Calculated properties

formula & space group & case & method & electron work function [eV] \\
\hline
C14 MoBe$_2$(0001) slab & P6$_3$/mmc & terminated by 3 Be, with Mo beneath & DFT-r2SCAN & 4.88 \\